Task: estimate the r2SCAN meta-GGA result for Hf₂ZrPbB₅ (space group Cmcm, no. 63).
Answer: formation energy per atom -0.87 eV per atom

Task: estimate the r²SCAN+U result for CuV2O6 (space group C2/c).
Answer: formation energy per atom -1.99 eV per atom

Task: estimate the r2SCAN meta-GGA result for the (111) surface of La2Au2Ti3O10 (space group Cmce) (remark: may be polar).
Answer: surface energy γ 1.04 J/m²

Q: What does r²SCAN+rVV10 give for vanadyl arsenate (space group P2₁/c, no. 14)?
A: The calculated energy band gap is 2.46 eV.